Calculated properties

| Crystal | Symmetry | System | Method | Remark | Result |
|---|---|---|---|---|---|
| Pd2NiAu | P4/mmm | (110) surface, 7.9 Å film | PBEsol | - | net magnetic moment μ 0.4 μ_B/atom |
| CaAgO2 | C2/m | - | r2SCAN | - | VRH shear modulus G 47.96 GPa; Hill-averaged Young's modulus 125.1 GPa; ν<sub>VRH</sub> 0.304; longitudinal sound velocity v<sub>l</sub> (polycrystalline) 5.536 km/s; v<sub>t</sub> (polycrystal) 2.937 km/s; θ<sub>D</sub>^el 411.1 K |
| (110)-oriented CaNi<sub>2</sub>In<sub>2</sub> surface | C2/m, monoclinic | 11.1 Å film | r²SCAN+rVV10 | - | DOS within ~0.2 eV of E<sub>F</sub> 0.642 states/eV per atom |
| (010)-oriented Ba<sub>2</sub>AuSe surface | Pmmn, orthorhombic | 13.1 Å film | PET-OMat-S (machine-learned potential) | - | surface energy γ 0.3 J m-2 |
| CaLaSe<sub>2</sub> | P4/mmm, tetragonal | - | PBEsol | - | compression modulus 65 GPa |
| (110)-oriented IrPtSi surface | F-43m, cubic | 9.9 Å film | HISS+SOC | - | calculated bandgap 0.0 eV |
| (101)-oriented Y<sub>5</sub>Pd<sub>4</sub>In surface | P4/mmm, tetragonal | 3.4 Å film | rev-vdW-DF2 | doubtful: it includes the strain energy of another functional's geometry | surface energy γ 1.5 J m-2 |
| Ni2GaS3 | Cc | (010) surface, 5.4 Å film | PBEsol | - | vacuum work function 5.4 eV |
| Zr<sub>4</sub>CoIrPt<sub>2</sub>Cu<sub>4</sub>Al<sub>4</sub> | I-42m, tetragonal | - | r2SCAN | - | DOS within ~0.4 eV of E<sub>F</sub> 0.507 states/eV per atom; mixing energy relative to Zr<sub>2</sub>IrPtCu<sub>2</sub>Al<sub>2</sub> and Zr<sub>2</sub>CoPtCu<sub>2</sub>Al<sub>2</sub> in the P-4m2 structure -2.824 meV/atom |
| Bi<sub>2</sub>Se<sub>2</sub>Te | - | 2D sheet | HSE06 | doubtful | valence band maximum below the vacuum level 5.8 eV |
| (010)-oriented MgCd<sub>3</sub>SSe<sub>3</sub> surface | Cm, monoclinic | 4.2 Å film | PBEsol | - | electron affinity 3.7 eV |
| LaYRh2Ge4 | C2/m | Sn substituting for Ge (site 2 of 3), 1 in 16 | PBEsol | - | substitution energy 0.5 eV |